First-principles data

Task: estimate the r2SCANh result for AgPa(BO3)2 [R-3].
Answer: V/N 12.6 A^3/atom